Computed values

[DFT-HSE06] hafnium zirconate (Pc, no. 7), scandium substitutional on hafnium paired with an yttrium substitutional on zirconium, alloy with ordered site occupancies, energetically preferred defect structure taken separately for each charge (remark: the pair may not be bound; not checked against measurements): ΔE^f (q = -2, EF = Ev, hydrostatic, ΔV/V0 = -1.5%) = 165 meV, ΔE^f (q = -2, EF = Ev, hydrostatic, ΔV/V0 = +1.5%) = -154 meV, formation energy at -2% (001) biaxial strain relative to the unstrained crystal, charge state -2, Fermi level at the valence band maximum = 237 meV, formation energy at +2% (001) biaxial strain relative to the unstrained crystal, charge state -2, Fermi level at the valence band maximum = -228 meV, change in defect formation energy at -1% strain under uniaxial stress along [100], charge state -2, Fermi level at the VBM = -15 meV, change in defect formation energy at +1% strain under uniaxial stress along [100], charge state -2, Fermi level at the VBM = 13 meV